First-principles data

crystal, symmetry, system, functional, magnetic moment per atom [μB per atom]
MnRuPt₃Ni₃, #99, "(001) biaxial strain, ε = +3%", DFT-PBEsol, 0.98